DFT results

compound	system	theory	remark	result
V_O + N near the interface of a-SiO2 on a-InGaZnO4 (model 2)	1.3 Å into the amorphous InGaZnO4 from interface 2	HISS	one site in one model; a metastable level in HSE06; the defect moves or rebonds away from this site; includes a wider rearrangement of the stack; the same calculation in HSE06 missed its lab check	+4/+3 trap level above the valence band edge of amorphous InGaZnO4 2.42 eV
nitrogen substituting for oxygen together with added fluorine near the amorphous Al2O3/amorphous InGaZnO4 interface	6.5 Å into the amorphous InGaZnO4 from interface 1	HSE	one site in one model; includes a wider rearrangement of the stack; an unsure charge correction; its depth differs with its charge; this method missed its lab check	+6/+4 trap level above the valence band edge of amorphous InGaZnO4 1.59 eV